{"formula": "WV2N", "sg": "C2/m, #12", "xc": "PBEsol", "bulk elastic modulus [GPa]": 281}
{"formula": "Sn2STe", "sg": "Cm, #8", "xc": "PBEsol", "volume per atom [Å^3/atom]": 27.1}
{"formula": "β-YPS", "sg": "C2/m, #12", "xc": "r²SCAN", "shortest O–neighbor distance in the first coordination shell [angstrom]": 1.621, "maximum distance from O to its first-shell neighbors [angstrom]": 1.635}
{"formula": "monoclinic gallium sesquiselenide", "xc": "PET-OMAD-S (machine-learned potential)", "heat of formation [eV per atom]": -0.56, "experiment": "Ga2Se3 (phase not stated): formation enthalpy -405.85 kJ/mol, or -0.84127 eV/atom (298 K)"}
{"formula": "W2CrSe4Te2", "sg": "P3m1, #156", "case": "uniaxial strain ε = -2.4% along [0001]", "xc": "rVV10", "remark": "not the ground state; doubtful", "strain energy Es [meV per atom]": 2.359, "σ (uniaxial, tension positive) [GPa]": -1.475}
{"formula": "LaPdCuZn", "sg": "R3m, #160", "case": "(11-20)-plane biaxial strain: -2.4%", "xc": "r²SCAN+D3(BJ)-ATM+SOC", "remark": "doubtful", "strain energy Es [meV per atom]": 9.137}
{"formula": "PtAg", "sg": "Pm-3m, #221", "xc": "PET-OMat-S (machine-learned potential)", "volume per atom [Å^3/atom]": 16.6}
{"formula": "ZrRu4Si3", "sg": "P4/mmm, #123", "case": "in the ZrRu4Al3 lattice", "xc": "TM", "average DOS within approximately ±0.2 eV of the Fermi level [states/eV per atom]": 0.182}